{"formula": "β-Si3N4(0001) with 6.0 NH2 and 6.0 NH per nm²", "case": "reaction N-H* + CoCp2 → N-Co(C5H5)* + CpH (first ligand exchange), 1.50 nm² cell", "xc": "RPBE//r2SCAN+rVV10", "remark": "r2SCAN+rVV10 missed its lab check on barriers; a spin crossing wasn't calculated", "activation barrier (from the adsorbed state) [eV]": 2.67, "transition-state energy (relative to the separated reactants) [eV]": 2.97, "reverse barrier (from the adsorbed products) [eV]": 0.44, "overall barrier (largest rise from any state to a later one, desorption included) [eV]": 2.97}
{"formula": "bare Si(100) in the p(2×2) buckled-dimer reconstruction", "case": "SiCl4 adsorbed, surface cell area 1.18 nm², p = 10 Pa", "xc": "transition-state theory on optB88-vdW//r2SCAN+rVV10", "remark": "not checked against measurements", "log10 of the equilibrium fractional coverage by the intact molecule, ignoring reactions (250 °C)": -7.2}